Relaxed structures from a DFT study of Cu on Al's site at the As core of the 30° Shockley partial in AlAs (F-43m)

They can include metastable forms and reference structures, such as a clean host or a free molecule. Learned potentials proposed many of the starting structures, and made any amorphous part.

The defect in the dipole's cell (Al287As288Cu, charge -2), relaxed in r2SCAN:
576
Lattice="21.4726 -19.6914 0.9582 20.3661 19.6914 -0.876 0 0 16.0645" pbc="T T T"
As 12.511 9.416 -0.375
Al 14.846 10.228 -0.253
Al 28.769 10.247 -0.314
As 17.217 6.142 -0.205
As 24.186 6.132 -0.176
Al 19.539 6.952 -0.173
Al 26.498 6.951 -0.232
As 19.514 9.409 -0.187
As 26.466 9.404 -0.235
Al 21.834 10.226 -0.182
As 14.877 12.693 -0.228
Al 17.211 13.51 -0.153
Al 24.151 13.507 -0.175
Al 17.277 3.686 -0.138
Al 24.255 3.676 -0.12
As 21.836 12.68 -0.146
As 17.277 15.97 -0.064
As 24.175 15.952 -0.101
Al 15.232 0.415 0.03
Al 22.063 0.4 0.028
Al 19.615 16.807 -0.04
As 13.001 -0.456 0.112
Al 26.906 -2.862 0.223
Al 12.993 -2.914 0.273
As 29.341 -6.953 0.383
As 31.691 -3.597 0.37
Al 10.74 -6.294 0.458
Al 31.669 -6.083 0.474
As 10.768 -3.894 0.469
As 8.399 -7.009 0.596
Al 6.1 -2.847 0.704
Al 34.048 -2.819 0.826
As 6.188 -0.431 0.905
Al 3.972 0.407 0.948
As 41.28 -0.423 1.067
Al 38.986 0.408 1.13
As 34.21 -0.375 1.225
As 4.263 2.865 1.219
Al 6.654 3.617 1.368
As 6.658 6.115 1.383
Al 34.547 3.75 1.475
As 34.587 6.199 1.51
As 32.238 3.021 1.634
Al 8.992 6.924 1.564
Al 11.343 10.264 1.61
As 11.433 2.808 1.683
As 13.706 6.138 1.71
Al 29.955 7.013 1.656
As 29.938 9.456 1.674
As 9.521 -0.544 1.772
Al 13.737 3.672 1.785
Al 27.723 3.684 1.827
As 20.707 6.134 1.842
As 27.663 6.144 1.769
Al 16.032 6.953 1.789
Al 23.024 6.952 1.832
As 16.023 9.415 1.766
As 22.995 9.407 1.822
Al 18.35 10.23 1.82
Al 25.31 10.23 1.781
As 25.306 12.68 1.813
As 30.079 -0.429 1.918
As 18.455 2.862 1.892
As 25.42 2.859 1.893
Al 20.771 3.677 1.903
As 18.367 12.69 1.856
Al 20.692 13.515 1.873
Al 23.075 16.815 1.936
As 23.253 -0.421 2.037
Al 11.732 0.36 2.028
Al 25.559 0.402 2.003
As 20.747 15.972 1.959
As 16.3 -0.412 2.099
Al 18.599 0.408 2.053
As 18.764 -16.818 2.208
Al 21.087 -15.995 2.174
As 21.15 -13.53 2.25
As 21.077 -3.692 2.179
Al 16.425 -2.868 2.207
Al 23.394 -2.876 2.183
Al 16.531 -12.69 2.307
Al 23.48 -12.719 2.263
As 23.495 -10.252 2.285
As 16.532 -10.234 2.331
Al 18.847 -9.422 2.286
Al 25.823 -9.437 2.33
As 18.822 -6.964 2.267
As 25.811 -6.972 2.298
Al 14.173 -6.156 2.347
Al 21.138 -6.15 2.251
As 14.129 -3.7 2.303
As 28.096 -3.689 2.271
Al 30.42 -2.831 2.306
Al 32.213 0.669 2.301
Al 28.14 -6.149 2.367
Al 9.551 -2.923 2.37
As 30.495 -10.28 2.469
Al 11.893 -9.443 2.462
As 11.876 -6.999 2.491
As 32.839 -6.944 2.513
Al 7.242 -6.16 2.611
Al 35.184 -6.158 2.727
As 7.25 -3.727 2.669
Cu 7.527 0.43 2.718
As 35.241 -3.697 2.815
Al 37.598 -2.885 2.91
As 2.861 -0.42 2.975
Al 0.578 0.411 3.032
As 37.818 -0.43 3.114
Al 35.52 0.373 3.214
As 7.841 2.754 3.326
As 35.667 2.857 3.443
Al 33.434 6.999 3.539
Al 10.122 3.595 3.599
As 10.194 6.09 3.594
As 12.518 9.427 3.641
Al 31.144 3.826 3.674
As 31.103 6.258 3.66
Al 12.507 6.948 3.694
Al 28.779 10.258 3.696
As 14.938 2.86 3.832
As 28.888 2.86 3.824
As 17.21 6.133 3.812
As 24.192 6.137 3.837
Al 19.534 6.949 3.844
Al 26.503 6.963 3.781
As 19.516 9.409 3.829
As 26.473 9.417 3.778
Al 14.849 10.239 3.763
Al 21.838 10.231 3.833
As 14.871 12.705 3.79
Al 24.169 13.525 3.835
As 21.947 2.858 3.919
Al 17.264 3.673 3.882
Al 24.254 3.679 3.893
As 21.85 12.689 3.868
Al 17.206 13.515 3.866
As 24.229 15.978 3.913
As 26.687 -0.421 4.045
Al 22.089 0.403 4.034
Al 28.992 0.382 3.963
As 17.262 15.974 3.961
Al 19.598 16.806 3.977
As 19.793 -0.419 4.053
Al 15.062 0.41 4.072
As 22.234 -16.815 4.174
Al 17.606 -15.997 4.23
Al 24.582 -16.008 4.186
As 17.603 -3.695 4.21
As 24.574 -3.697 4.213
Al 19.908 -2.875 4.178
Al 26.896 -2.869 4.247
As 12.737 -0.423 4.179
As 17.672 -13.53 4.3
As 24.638 -13.535 4.271
Al 19.991 -12.711 4.264
Al 26.978 -12.721 4.332
As 20.004 -10.246 4.291
As 26.998 -10.246 4.35
Al 15.375 -9.425 4.35
Al 22.327 -9.432 4.289
As 15.351 -6.972 4.338
As 22.307 -6.97 4.267
Al 17.659 -6.151 4.276
Al 24.631 -6.157 4.292
Al 12.937 -2.873 4.297
As 13.069 -10.251 4.438
As 29.345 -6.946 4.399
As 31.706 -3.587 4.381
Al 29.332 -9.427 4.453
Al 10.68 -6.124 4.479
Al 31.675 -6.078 4.487
As 10.627 -3.644 4.478
As 8.391 -6.987 4.601
Al 6.178 -2.814 4.726
As 6.467 -0.385 4.748
Al 34.086 -2.849 4.828
Al 4.165 0.387 4.948
Al 32.282 0.668 4.89
As 41.218 -0.421 5.093
Al 38.926 0.411 5.164
As 4.291 2.865 5.222
Al 6.658 3.679 5.242
As 34.421 -0.441 5.258
As 6.664 6.153 5.396
Al 34.571 3.754 5.476
As 34.596 6.203 5.528
Al 9.004 6.936 5.56
Al 11.346 10.27 5.624
As 11.387 2.796 5.699
As 32.281 3 5.653
As 13.693 6.121 5.729
Al 29.95 7.021 5.685
As 29.936 9.462 5.692
Al 13.72 3.649 5.81
Al 27.714 3.689 5.816
As 27.659 6.148 5.781
Al 16.024 6.943 5.806
Al 23.025 6.949 5.846
As 16.019 9.408 5.78
As 22.993 9.404 5.837
Al 18.348 10.226 5.834
Al 25.308 10.222 5.797
As 25.297 12.672 5.833
As 18.461 2.862 5.905
As 25.412 2.86 5.906
Al 20.776 3.676 5.918
As 20.709 6.133 5.857
As 18.369 12.686 5.868
Al 20.694 13.514 5.882
Al 23.075 16.819 5.928
As 16.32 -0.42 6.048
As 30.275 -0.362 5.961
Al 18.614 0.407 6.035
Al 25.527 0.402 6.034
As 20.75 15.972 5.965
As 23.23 -0.425 6.065
As 18.749 -16.816 6.226
Al 21.076 -15.993 6.187
As 21.075 -3.694 6.202
Al 16.429 -2.875 6.205
Al 23.39 -2.879 6.202
As 21.145 -13.528 6.265
Al 16.537 -12.687 6.322
Al 23.475 -12.71 6.273
As 23.495 -10.244 6.3
Al 18.848 -9.422 6.304
Al 25.826 -9.429 6.346
As 18.821 -6.964 6.288
As 25.82 -6.962 6.314
Al 14.18 -6.166 6.346
Al 21.137 -6.152 6.27
As 14.135 -3.712 6.278
As 28.122 -3.667 6.284
Al 30.451 -2.794 6.319
Al 11.63 0.394 6.255
As 16.534 -10.232 6.351
Al 11.893 -9.447 6.443
As 11.878 -7.003 6.432
Al 28.151 -6.134 6.382
As 30.499 -10.272 6.485
As 32.838 -6.94 6.531
Al 7.238 -6.201 6.635
Al 9.529 -2.998 6.617
As 7.227 -3.766 6.711
Al 35.18 -6.155 6.754
As 35.228 -3.693 6.857
Al 37.583 -2.877 6.937
As 2.868 -0.408 6.914
Al 7.309 0.412 6.907
Al 0.581 0.417 7.004
As 9.512 -0.594 7.247
As 37.768 -0.418 7.173
Al 35.47 0.434 7.302
As 7.77 2.843 7.312
As 35.666 2.893 7.472
Al 10.146 3.591 7.633
As 10.17 6.081 7.61
Al 33.428 7.006 7.552
Al 31.122 3.762 7.665
As 31.113 6.212 7.665
Al 12.499 6.937 7.709
As 12.511 9.418 7.656
Al 28.771 10.241 7.716
As 14.962 2.859 7.844
As 28.854 2.885 7.83
As 17.216 6.141 7.827
Al 26.499 6.95 7.8
As 19.515 9.41 7.846
As 26.466 9.404 7.796
Al 14.847 10.228 7.778
Al 21.836 10.228 7.85
As 14.877 12.693 7.804
Al 29.027 0.435 7.913
As 21.945 2.856 7.938
Al 17.278 3.684 7.894
Al 24.255 3.676 7.912
As 24.186 6.132 7.856
Al 19.539 6.952 7.859
As 21.838 12.684 7.886
Al 17.211 13.511 7.879
Al 24.154 13.507 7.852
As 24.174 15.961 7.929
As 26.726 -0.412 8.032
As 17.277 15.97 7.969
Al 19.613 16.807 7.99
As 12.98 -0.459 8.144
As 19.757 -0.417 8.076
Al 15.224 0.414 8.065
Al 22.064 0.399 8.059
As 22.236 -16.811 8.181
Al 24.581 -15.996 8.175
As 17.587 -3.69 8.228
As 24.583 -3.692 8.227
Al 19.896 -2.873 8.195
Al 17.613 -15.99 8.254
As 17.675 -13.525 8.318
As 24.635 -13.529 8.28
Al 19.993 -12.708 8.281
Al 26.972 -12.717 8.347
As 20.008 -10.245 8.308
Al 22.33 -9.431 8.306
As 22.312 -6.968 8.283
Al 24.636 -6.152 8.307
Al 17.649 -6.148 8.293
Al 13.007 -2.92 8.305
Al 26.907 -2.862 8.255
As 26.996 -10.245 8.369
Al 15.365 -9.423 8.366
As 15.337 -6.967 8.356
As 29.341 -6.949 8.417
As 31.691 -3.596 8.403
As 13.049 -10.231 8.452
Al 29.331 -9.429 8.469
Al 10.743 -6.3 8.489
Al 31.67 -6.082 8.506
As 10.773 -3.891 8.489
As 8.402 -7.013 8.62
Al 6.111 -2.892 8.735
Al 34.047 -2.818 8.858
As 6.153 -0.425 8.891
Al 3.912 0.432 8.989
As 41.276 -0.421 9.099
Al 38.981 0.41 9.162
As 4.239 2.881 9.245
As 34.209 -0.374 9.256
Al 6.607 3.672 9.309
As 6.653 6.142 9.415
Al 34.547 3.75 9.507
As 34.587 6.199 9.541
Al 8.999 6.926 9.588
Al 11.344 10.262 9.642
As 11.435 2.817 9.701
As 32.238 3.022 9.666
As 13.703 6.136 9.742
Al 29.956 7.01 9.688
As 29.94 9.453 9.705
As 9.588 -0.613 9.781
Al 13.754 3.673 9.818
As 27.664 6.143 9.801
Al 16.033 6.951 9.822
As 16.021 9.413 9.799
Al 25.31 10.224 9.813
As 25.301 12.676 9.845
As 18.456 2.861 9.924
As 25.42 2.859 9.925
Al 20.772 3.676 9.935
Al 27.723 3.684 9.859
As 20.707 6.133 9.875
Al 23.024 6.95 9.864
As 22.994 9.406 9.854
Al 18.349 10.229 9.852
As 18.366 12.689 9.888
Al 20.692 13.512 9.905
As 30.078 -0.429 9.951
Al 25.56 0.402 10.035
As 20.743 15.971 9.991
Al 23.068 16.807 9.968
As 16.301 -0.415 10.128
As 23.254 -0.422 10.068
Al 11.778 0.398 10.079
Al 18.601 0.407 10.083
As 18.763 -16.817 10.241
Al 21.084 -15.992 10.203
As 21.078 -3.693 10.211
Al 16.432 -2.872 10.238
Al 23.395 -2.877 10.215
As 21.147 -13.528 10.282
Al 16.531 -12.691 10.339
Al 23.475 -12.715 10.292
As 23.493 -10.25 10.319
Al 18.847 -9.423 10.317
As 18.822 -6.965 10.299
As 25.81 -6.969 10.333
Al 21.139 -6.151 10.283
As 14.137 -3.706 10.333
As 28.096 -3.689 10.305
Al 30.42 -2.831 10.339
Al 32.212 0.669 10.333
As 16.532 -10.235 10.362
Al 25.821 -9.433 10.365
Al 14.179 -6.163 10.378
Al 28.139 -6.148 10.401
Al 9.563 -3.012 10.422
As 30.494 -10.28 10.503
Al 11.895 -9.449 10.492
As 11.88 -7.004 10.52
As 32.838 -6.946 10.546
Al 7.245 -6.199 10.642
As 7.253 -3.755 10.697
Al 35.183 -6.159 10.76
As 35.239 -3.698 10.847
Al 7.492 0.407 10.779
Al 37.595 -2.886 10.942
As 2.842 -0.423 11.013
As 37.813 -0.43 11.145
Al 0.555 0.415 11.068
Al 35.515 0.374 11.246
As 7.816 2.821 11.316
As 35.666 2.857 11.476
As 10.179 6.071 11.628
Al 33.434 6.997 11.57
Al 10.185 3.58 11.65
Al 31.144 3.825 11.707
As 31.103 6.258 11.693
Al 12.505 6.934 11.729
As 12.511 9.414 11.674
Al 28.782 10.25 11.729
As 17.21 6.132 11.845
Al 26.503 6.961 11.813
As 26.473 9.415 11.811
Al 14.844 10.232 11.796
As 14.867 12.699 11.822
As 14.941 2.856 11.866
As 28.887 2.86 11.856
Al 17.269 3.673 11.915
Al 24.255 3.679 11.925
As 24.192 6.136 11.869
Al 19.535 6.949 11.877
As 19.516 9.408 11.861
Al 21.838 10.23 11.867
As 21.849 12.689 11.901
Al 17.202 13.511 11.898
Al 24.17 13.515 11.872
As 24.222 15.974 11.947
Al 28.991 0.382 11.996
As 21.947 2.858 11.951
As 17.258 15.97 11.992
Al 19.592 16.804 12.011
As 19.795 -0.42 12.082
As 26.687 -0.421 12.078
Al 15.075 0.405 12.105
Al 22.091 0.403 12.065
As 22.226 -16.813 12.208
Al 24.566 -15.995 12.223
As 17.605 -3.696 12.243
As 24.573 -3.696 12.246
Al 19.91 -2.875 12.211
As 12.746 -0.429 12.215
Al 17.605 -15.996 12.263
As 17.67 -13.529 12.333
As 24.63 -13.529 12.305
Al 19.989 -12.71 12.298
As 20.002 -10.246 12.324
Al 22.325 -9.432 12.323
As 22.306 -6.97 12.301
Al 17.66 -6.152 12.308
Al 24.63 -6.155 12.326
Al 12.95 -2.883 12.328
Al 26.895 -2.869 12.279
Al 26.968 -12.72 12.375
As 26.996 -10.248 12.385
Al 15.376 -9.427 12.382
As 15.353 -6.975 12.371
As 29.344 -6.949 12.432
As 31.705 -3.589 12.414
As 13.07 -10.254 12.47
Al 29.331 -9.43 12.488
Al 10.69 -6.144 12.514
Al 31.674 -6.08 12.52
As 10.643 -3.663 12.525
As 8.396 -6.995 12.637
Al 6.184 -2.894 12.759
Al 34.085 -2.85 12.861
As 6.445 -0.436 12.857
Al 32.281 0.668 12.923
Al 4.108 0.397 12.989
As 41.204 -0.424 13.125
Al 38.916 0.412 13.196
As 34.42 -0.442 13.291
As 4.274 2.861 13.258
Al 6.631 3.654 13.343
As 6.664 6.13 13.423
Al 34.57 3.755 13.509
As 34.595 6.203 13.561
Al 9.004 6.923 13.607
As 11.393 2.786 13.747
As 32.28 3 13.686
Al 29.95 7.021 13.718
As 29.936 9.462 13.728
Al 11.343 10.263 13.658
Al 13.728 3.647 13.846
Al 27.714 3.688 13.849
As 13.692 6.118 13.764
As 27.659 6.148 13.814
Al 16.024 6.942 13.839
As 16.017 9.406 13.812
Al 25.309 10.22 13.831
As 18.462 2.862 13.938
As 25.411 2.86 13.938
Al 20.777 3.677 13.95
As 20.709 6.133 13.889
Al 23.026 6.948 13.878
As 22.993 9.403 13.87
Al 18.347 10.224 13.867
As 18.367 12.684 13.9
As 25.298 12.669 13.868
Al 20.692 13.511 13.917
As 30.275 -0.363 13.993
As 20.747 15.968 13.995
Al 23.072 16.812 13.974
As 16.33 -0.421 14.079
As 23.229 -0.424 14.098
Al 18.62 0.407 14.065
Al 25.526 0.402 14.066
Al 21.073 -15.991 14.227
As 21.074 -3.694 14.235
Al 16.43 -2.876 14.238
Al 23.389 -2.878 14.235
As 18.747 -16.816 14.259
As 21.142 -13.527 14.299
Al 23.471 -12.71 14.314
As 23.494 -10.245 14.334
Al 18.847 -9.421 14.338
As 18.82 -6.963 14.322
As 25.819 -6.963 14.347
Al 21.136 -6.152 14.303
As 14.137 -3.713 14.315
As 28.121 -3.668 14.316
Al 11.634 0.374 14.3
Al 16.536 -12.687 14.356
As 16.533 -10.231 14.385
Al 25.825 -9.43 14.383
Al 14.181 -6.167 14.378
Al 28.15 -6.135 14.416
Al 30.45 -2.795 14.351
As 30.496 -10.283 14.518
Al 11.894 -9.451 14.476
As 11.882 -7.01 14.47
As 32.836 -6.946 14.563
Al 7.241 -6.207 14.672
Al 9.536 -2.995 14.662
Al 35.178 -6.158 14.787
As 7.234 -3.774 14.757
As 35.227 -3.696 14.889
Al 37.581 -2.879 14.971
As 2.857 -0.417 14.953
Al 0.574 0.415 15.032
Al 7.351 0.399 15.043
As 37.766 -0.419 15.207
As 9.552 -0.611 15.29
Al 35.469 0.434 15.336
As 7.779 2.833 15.368
As 35.665 2.893 15.505
Al 33.428 7.007 15.586
Al 10.154 3.583 15.693
Al 31.122 3.762 15.698
As 10.17 6.076 15.65
As 31.112 6.212 15.699
Al 12.497 6.936 15.747
Al 29.026 0.435 15.946
As 14.963 2.861 15.88
As 28.854 2.885 15.862
As 21.944 2.856 15.971
As 19.756 -0.416 16.11
As 26.725 -0.412 16.064
As 22.238 -16.814 16.215
Al 24.586 -16.004 16.244
Al 19.895 -2.872 16.229
Al 17.612 -15.99 16.288
As 24.637 -13.535 16.312
Al 19.992 -12.708 16.317
As 20.007 -10.245 16.341
Al 22.329 -9.431 16.341
As 22.312 -6.968 16.316
Al 24.635 -6.152 16.34
Al 17.647 -6.147 16.327
As 17.585 -3.689 16.263
As 24.582 -3.692 16.259
As 17.674 -13.525 16.352
Al 26.978 -12.735 16.394
As 26.998 -10.257 16.397
Al 15.363 -9.421 16.4
As 15.335 -6.964 16.392
As 13.049 -10.23 16.488
Al 29.33 -9.434 16.503
